Li5 Mn1 O3 [P2_1/m] by PBE -> crystallographic density Dx 2.73 g/cm³, energy relative to competing phases 90 meV atom⁻¹, cohesive energy per atom 3.99 eV atom⁻¹
Ba1 Li2 Mg2 [I4/mmm] by PBE -> heat of formation 0.0 eV atom⁻¹
UHf4N5 [I4/m] by r2SCAN -> largest local moment 1.03 μB, net magnetization 0.00 T, abs(P(EF)) 0.0 %, ferromagnetic stabilization energy relative to the lowest competing magnetic order -13 meV per magnetic atom
Ba1 O6 Sr2 W1 [I-4] by r2SCAN -> crystallographic density Dx 6.44 g/cm³, energy relative to competing phases 26 meV atom⁻¹, cohesive energy per atom 6.03 eV atom⁻¹
Mn1 Ni1 Pd1 [Imm2] by PBE -> average volume per atom 13 Å³/atom
Pd2HgGe [Cmcm] by r2SCAN -> bulk modulus B 118 GPa
Nb3 O6 Rb1 [P-62m] by PBE -> magnetization M 0.0 μ_B/atom
Fe1 Li2 Ni1 O4 [I-4m2] by r2SCAN -> average volume per atom 8 Å³/atom
Hf1 O4 Pb2 [P2_1/c] by PBE -> average volume per atom 19 Å³/atom
Eu1 Hf1 O3 [R-3c] by r2SCAN -> largest local moment 6.73 μB, net magnetization 1.20 T, ferromagnetic stabilization energy relative to the lowest competing magnetic order 1 meV per magnetic atom
Co1 S1 [F-43m], non-spin-polarized by r2SCAN -> calculated Eg 0.0 eV
3R-AgCrO2 by PBE -> heat of formation -1.3 eV atom⁻¹
O1-CoO2 by r2SCAN+U+rVV10 -> calculated Eg 1.3 eV
Cr1 O7 V2 [C2], element: Li by r2SCAN -> V_avg for Li intercalation 4.43 V, Li intercalation capacity 98 mAh/g
H1 S1 Tl1 [Cmcm] by r2SCANh -> average volume per atom 22 Å³/atom
SrGaGeH [P3m1] by r2SCANh -> calculated minimum direct band gap 1.39 eV, crystallographic density Dx 5.02 g/cm³, energy relative to competing phases -57 meV atom⁻¹
Ag1 Sn1 Te2 [I4_1/amd] by r2SCAN -> magnetization M 0.0 μ_B/atom
Cu1 Ho1 Rh1 Si2 [I-4m2] by r2SCAN (remark: 4f moments left out) -> magnetization M 0.0 μ_B/atom
BaIr2B2 [I4/mmm] by PBE -> magnetization M 0.0 μ_B/atom
Ba3 Be1 Mn2 O6 [C2] by r2SCAN -> magnetization M 0.0 μ_B/atom
Eu1 Sn3 [Pm-3m] by PBE -> magnetization M 0.0 μ_B/atom
O25 Pb7 Si6 Th3 [P1] by DD-r2SCANH with spin-orbit coupling -> calculated Eg 4.8 eV
CuMnF4 [P2/c] by r2SCAN+U -> crystallographic density Dx 4.48 g/cm³, energy relative to competing phases 5 meV atom⁻¹
F5 Pa1 [P4/n] by r2SCAN+rVV10 -> crystallographic density Dx 7.39 g/cm³, cohesive energy per atom 5.89 eV atom⁻¹; vs measured: F5 Pa1 (tetragonal, I-42d): density = 6.28 g/cm³